rev-vdW-DF2 gives the band of the bend of SiH bonded to three Si (the higher in wavenumber of 2 such; 2 modes per cell) at the reacting site after the step Ge2H6(g) → GeH3* + GeH3* (at two bonded surface atoms (bare Si and bare Ge)) on otherwise hydrogen-terminated Si(110) surface (cell covering 1.3 square nanometres) (remark: not checked against measurements; the product may have lower forms) an out-of-plane IR intensity per cell of 0.1 km/mol. DFT (PBEsol) gives the band of the Si-O stretch of OH bonded to Si (mixed with the motion of the slab's own bonds; one mode per cell) at the reacting site before the step O-HfCl3* + H2Se → O-HfCl2(SeH)* + HCl (earlier: HfCl4 binds at O-H and loses Cl as HCl) on α-cristobalite SiO2(101) with a single-silanol density of 4.9 nm⁻² (cell covering 1.6 square nanometres) (remark: not checked against measurements) an out-of-plane IR intensity per cell of 2.5 km/mol. r2SCAN+rVV10 predicts that the band of the antisymmetric C-H stretch of CH2 bonded to C and Si (mixed with the antisymmetric C-H stretch of CH3 bonded to C; one mode per cell) at the reacting site after the step O-H* + Si(nPr)Cl3 → O-Si(nPr)Cl2* + HCl on hydroxylated α-Al2O3(0001) (15.3 bridging OH/nm²) (cell covering 1.4 square nanometres) (remark: not checked against measurements; the product may have lower forms) has an out-of-plane IR intensity per cell of 0.2 km/mol. r2SCAN+rVV10 gives the band of the symmetric C-H stretch of CH3 bonded to C (2 modes per cell) at the reacting site after the step Cu(acac)2 → Cu(acac)* + acac* on clean Ru(0001) surface (cell covering 1.0 square nanometres) (remark: not checked against measurements; the product may have lower forms) an out-of-plane IR intensity per cell of 2.3 km/mol. DFT (PBEsol) gives the band of the torsion of CH3 bonded to Si (one mode per cell) at the reacting site after the step SiMe3(NMe2) → SiMe3* + NMe2* on bare GaN(10-10) (1.0 nm² cell) (remark: not checked against measurements; the product may have lower forms; rough, from few k-points) an in-plane IR intensity per cell (x + y) of 0.1 km/mol. DFT (PBEsol) predicts that the band of the Hf-O stretch of O bonded to Hf and two Zn (mixed with the symmetric Zn-O stretch of O bonded to Hf and two Zn; one mode per cell) at the reacting site before the step O-HfCl3* + H2O → O-HfCl2(OH)* + HCl (earlier: HfCl4 binds at O-H and loses Cl as HCl) on amorphous InGaZnO4 with a surface OH density of 6.9 nm⁻² (cell covering 1.2 square nanometres) (remark: not checked against measurements; one small patch, and a learned potential made the glass; other bonds also changed, which the equation doesn't show; rough, from few k-points) has an in-plane IR intensity per cell (x + y) of 66 km/mol. DFT (PBEsol) predicts that the band of the O-C stretch of CH3 bonded to O (2 modes per cell) at the reacting site after the step N-H* + SiPh(OMe)3 → N-SiPh(OMe)2* + MeOH on (0001) face of beta-Si3N4 carrying 6.0 NH2 sites and 6.0 NH sites per nm² (cell covering 1.5 square nanometres) (remark: not checked against measurements; the product may have lower forms) has an out-of-plane IR intensity per cell of 53 km/mol. DFT (PBEsol) predicts that the band of the Hf-F stretch of F bonded to three Hf (mixed with the skeletal bend at Hf bonded to four F and three O; skeletal bend at Hf bonded to five F and three O; 3 modes per cell) on fluorinated monoclinic HfO2(-111), with 18.3 F per nm² (cell covering 1.3 square nanometres) (remark: not checked against measurements; less sure, as it couples to atoms that were held; rough, from few k-points) has an in-plane IR intensity per cell (x + y) of 310 km/mol. DFT (PBEsol) gives the band of the C-H stretch of CH3 bonded to N (the higher in wavenumber of 2 such; 2 modes per cell) at the reacting site after the step SiMe3(NMe2) → SiMe3* + NMe2* on p(2×2) asymmetric-dimer phase of bare Ge(100) (cell covering 1.3 square nanometres) (remark: not checked against measurements; the product may have lower forms; rough, from few k-points) an in-plane IR intensity per cell (x + y) of 130 km/mol. rev-vdW-DF2 predicts that the band of the in-plane vibration of H bonded to three Mo (mixed with the up-and-down vibration of H bonded to three Mo; the 2nd highest in wavenumber of 3 such; one mode per cell) at the reacting site after the step SiH3* → SiH2* + H* (earlier: SiH4 dissociates at its bond to H) on bare Mo(110) (1.1 nm² cell) (remark: not checked against measurements; the product may have lower forms) has an out-of-plane IR intensity per cell of 0.0 km/mol.